DFT results

Formula & Space group & Method & Bulk modulus B [GPa] \\
\hline
BaSrSbI & R3m & r2SCAN & 23 \\